* O_i point defect near the interface of a-SiO2 on a-InGaZnO4, 4.7 Å inside amorphous InGaZnO4 from interface 1, coordinated by 1 In, 1 O and 1 Zn in the +2 charge state and by 1 Ga, 1 In and 1 Zn in the -2 state: HSE06 (remark: one site in one model; a metastable level; the glass itself may hold the carrier; not converged with the cell's size; this method missed its lab check) transition level above valence band of amorphous InGaZnO4 (0/-1) 2.57 eV, transition level below conduction band of amorphous InGaZnO4 (0/-1) 0.06 eV, transition level above valence band of amorphous SiO2 (0/-1) 2.93 eV, transition level below conduction band of amorphous SiO2 (0/-1) 4.54 eV
* an O dangling bond (backed by one Si) near the interface of SiO2 on Si0.75Ge0.25(001) strained to Si, 5.3 Å into the amorphous SiO2 from interface 1, total charge +1, reaction: O-H + H on an anion → bare O + H2: r2SCAN (remark: one path at one site in one model; only H's modes are counted; not checked against measurements) zero-point correction to the forward barrier (with hydrogen) -0.266 eV, zero-point correction to the forward barrier (with deuterium) -0.188 eV, zero-point correction to the reverse barrier (with hydrogen) -0.037 eV, zero-point correction to the reverse barrier (with deuterium) -0.026 eV, zero-point correction to the reaction energy (with hydrogen) -0.229 eV, zero-point correction to the reaction energy (with deuterium) -0.162 eV
* amorphous gallium zinc oxide (5:1 Ga:Zn) with one O replaced by N, O site originally coordinated by two Ga at 1.81 and 1.92 Å and one Zn at 2.02 Å: r2SCAN (remark: a learned potential made the glass; not checked against measurements, and a related check on crystals missed; a single hole may be bound too weakly; one site in one model) effective correlation energy U 0.36 eV
* reaction of SiF3-OPO(OH)2 (phosphosilicate glass model cluster) with H3PO4 in water to break the Si–O bond, extra explicit waters: 3, etchant: 1 M, mechanism: associative: PBE0-D3(BJ)/SMD//B3LYP-D4 (remark: this method missed its lab check; the change with temperature is unreliable) log10 of the Eyring rate per bond in s⁻¹ (80 °C, 1 mol/L of etchant) 7.5, log10 of the Eyring rate per bond in s⁻¹ (160 °C, 1 mol/L of etchant) 8.5